[HSE06] W₂MoS₄Se₂, P atom occupying a Se lattice site (P_Se) (next to 2 Mo and 1 W) in a sheet, 1 in 6: computed gap between filled and empty levels = 0.000 eV
[EAM (force field)] Fe in No. 225, (111) surface, 7.9 Å film: surface energy = 1.25 J/m²; vs measured: Fe (phase not stated): mean surface energy = 1.95 J/m² (crystal-vapour)
[HSE06] Al3As2Sb in P3m1, neutral Al vacancy (site 3 of 6), 48-atom cell (remark: doubtful): computed widest gap near the Fermi level = 0.932 eV, net spin moment of the cell = 0.500 μB, largest spin moment on one atom = 0.095 μB
[rSCAN] LaRu₂Si₂ in No. 139: density of states within about 0.4 eV of the Fermi level = 0.445 states/eV per atom
[PBE] cubic PdSe₂, (001) surface, 6.2 Å film: mean distance to the nearest neighbour = 2.488 Å, distance between the film's outermost nuclei = 4.842 Å, shortest distance between two atoms = 2.457 Å
[revTPSS] Pb₆Te₂SSe₃ in No. 8: formation energy = -0.45 eV per atom
[PBE] ordered Zr₀.₂₅Ti₀.₇₅N in No. 65, Bi atom occupying a Zr lattice site (Bi_Zr), 1 in 4: lattice constant a = 6.205 Å, lattice constant b = 8.753 Å, lattice constant c = 3.106 Å, mean distance from the doped site to its 6 nearest neighbours = 2.336 Å, change in volume per atom = 2.788 %
[PBE+D4] BiSbSeTe₂ in No. 160, 2D form, 2 layers (remark: doubtful): electron affinity = 4.55 eV
[PBE] NiFe in No. 65, Cu atom occupying a Fe lattice site (Cu_Fe) (site 1 of 2), 1 in 18: density of states within about 0.4 eV of the Fermi level = 0.895 states/eV per atom, spin polarisation near the Fermi level = -53.74 %, net spin moment of the cell = 57.13 μB, largest spin moment on one atom = 2.744 μB
[PBEsol] PdZn₃ in No. 187: density of states within about 0.4 eV of the Fermi level = 0.368 states/eV per atom
[optB88-vdW] Ga2AsN in P-4m2: shear modulus (Hill average) = 48.18 GPa, Young's modulus (Hill average) = 122.2 GPa, energy of mixing from GaAs and GaN in the F-43m structure = 318.7 meV/atom, Poisson's ratio (Hill average) = 0.268, longitudinal speed of sound in a polycrystal = 5.297 km/s, transverse speed of sound in a polycrystal = 2.982 km/s
[r2SCAN+rVV10] In₈O₁₁N in No. 1, close pair (remark: doubtful: the cells may differ in a second way, such as a distortion that only some of them made, so their differences needn't come from the stated change): computed widest gap near the Fermi level = 0.851 eV, computed gap between filled and empty levels = 0.851 eV
[LDA] Mg₃SSe₂ in No. 164, (10-10) surface, 13.1 Å film: ionization energy = 4.59 eV
[PBE] ordered AlP₀.₈₇₅As₀.₁₂₅ in No. 160: lattice constant a = 3.912 Å, lattice constant c = 76.68 Å
[SevenNet-l3i5 (machine-learned potential)] ordered Ta₀.₅Nb₀.₅C in No. 166, (11-20) surface, 9.4 Å film: surface energy = 2.44 J/m²
[PBE+D3(BJ)] TiSn₂S₄Se₂ in No. 8, 2D form, 1 layer: mean distance to the nearest neighbour = 2.523 Å, height between the outermost atoms = 3.130 Å, lattice constant a = 3.632 Å, lattice constant b = 18.97 Å
[PBEsol] TaW in No. 65, (100) surface, 9.7 Å film (remark: doubtful: it includes the strain energy of another functional's geometry): surface energy = 3.99 J/m²
[PBEsol] half-Heusler VFeSb: computed widest gap near the Fermi level = 0.316 eV, computed gap between filled and empty levels = 0.316 eV
[PBE0@PBE] InGaSe2 in R3m (remark: doubtful: the step to a band edge, which was taken from another method's bands, may not hold here): computed band gap = 1.23 eV
[PBE+D3(BJ)] zinc-blende GaAs, (110) surface, 16.3 Å film: computed smallest direct gap = 0.689 eV; vs measured: bulk GaAs (F-43m): band gap = 1.4 eV (300 K)
[PBEsol] FeB-type TiSi in Pnma, neutral Si vacancy, 32-atom cell: density of states within about 0.4 eV of the Fermi level = 0.563 states/eV per atom
[SevenNet-l3i5 (machine-learned potential)] 2H-InAs, (10-10) surface, 7.5 Å film: surface energy = 0.41 J/m²; vs measured: InAs (F-43m): surface energy = 0.43 J/m² (single crystal, (110) face, indentation)
[PBEsol] Pb3ZrTi2O9 in Pmm2, Ag substituting for Pb (site 2 of 2), 1 in 6 (remark: doubtful: the result may have an error that comes from the set-up or the analysis): mean distance from the doped site to its 8 nearest neighbours = 2.604 Å
[PBEsol] GaAlN2 in P3m1, neutral Ga vacancy, 36-atom cell: mean outward shift of the defect site's first shell of neighbours = 0.168 Å, largest shift of a host atom = 0.196 Å